Calculated properties

- tetragonal ZnZr2 in I4/mmm, (116) face: r2SCAN meta-GGA work function 3.48 eV
- tetragonal Bi2ZnSr in I4/mmm, (114) face: DFT (PBEsol) work function 3.69 eV
- orthorhombic CdBa in Cmcm, (150) face: r²SCAN+rVV10 work function 2.50 eV
- orthorhombic Ga9Ag2Er3 in Immm, (121) face: r2SCAN meta-GGA work function 4.27 eV
- Mg3Ir2P2 in Cmcm, (021) surface: r2SCAN meta-GGA work function 3.33 eV
- tetragonal Nb2Si in I4/mcm, (112) face: r2SCAN meta-GGA work function 3.92 eV
- rhombohedral CuRh3 in R-3m, (10-17) face: r2SCAN meta-GGA work function 4.83 eV
- cubic Al3Cr in Pm-3m, (111) face: r2SCAN meta-GGA work function 4.43 eV
- monoclinic Zn6Rh in C2/c, (113) face: r²SCAN+rVV10 work function 4.53 eV
- orthorhombic Ga2Mg4Nd in Cmmm, (041) face: r2SCAN meta-GGA work function 3.64 eV
- CaCu10Zn2 in Fmmm, (100) surface: r2SCAN meta-GGA work function 4.02 eV
- rhombohedral RuNb4 in R-3m, (01-15) face: r2SCAN meta-GGA work function 4.42 eV
- orthorhombic Ga2Mg5La in Immm, (103) face: r2SCAN meta-GGA work function 3.96 eV
- hexagonal Bi3OTe3 in P63/m, (11-22) face: r²SCAN+rVV10 work function 4.00 eV
- tetragonal InAu2Mg7 in I4/mmm, (116) face: r²SCAN+rVV10 work function 3.86 eV
- NiCuAl in Cmcm, (131) surface, no spin: r2SCAN meta-GGA work function 4.88 eV